DFT results

As2In3Sb (space group #8) by PBE0 (remark: doubtful: it includes the strain energy of another functional's geometry) → configurational energy relative to the ordered Cm structure containing 44% unlike pairs -0.318 meV/atom
AlGaAs2 (space group Cm) by SCAN (remark: doubtful: it includes the strain energy of another functional's geometry) → configurational energy relative to the ordered Cm structure containing 44% unlike pairs 0.063 meV/atom
MgO3Zn2 (space group #8), Cm ordering, 50% unlike pairs by PBEsol → configurational energy relative to the ordered Cm structure containing 44% unlike pairs -0.651 meV/atom